Simulation summary

| compound | symmetry | theory | remark | bulk modulus [GPa] |
|---|---|---|---|---|
| SnZnY2N4 | Pm, No. 6 | DFT (PBEsol) | - | 96 |
| SnGeSi4 | P3m1 | PET-OMAD-S (machine-learned potential) | - | 72 |
| ZnPtBa | P-6m2, No. 187 | PET-MAD-S 1.6 (machine-learned potential) | - | 56 |
| IrFeSi2 | P4/mmm, No. 123 | HSE06 hybrid DFT | - | 270 |
| GeGaSbSe | P3m1, No. 156 | rev-vdW-DF2 | - | 30 |
| GaBP2 | P3m1, No. 156 | PET-OMAD-S+D3(BJ) (machine-learned potential) | - | 114 |
| Ni2YGeAs | I4mm, No. 107 | DFT (PBEsol) | - | 133 |
| ordered CdSiP1.5As0.5 | C2, No. 5 | DFT (PBEsol) | - | 79 |
| Ag2ZnSiSTe3 | Cm | HISS | - | 50 |
| Cu2Ta | Fmmm, No. 69 | DFT (PBEsol) | doubtful: it relaxed to a cell whose proportions differ from the given one's by over 8% | 184 |
| CuAg2SbS4 | I-4, No. 82 | DFT (PBEsol) | - | 68 |
| TiLa2SrO6 | R-3, No. 148 | DFT (PBEsol) | - | 104 |